First-principles data

Crystal, Symmetry, Functional, States at the Fermi level per eV per atom of its element (Gd 5d), States at the Fermi level per eV per atom of its element (Gd 4f), States at the Fermi level per eV per atom of its element (Th 6d), States at the Fermi level per eV per atom of its element (Th 5f), States at the Fermi level per eV per atom of its element (Pd 4d)
Pd2ThGd, Amm2, r²SCAN, 0.76, 0.038, 1.02, 0.28, 0.10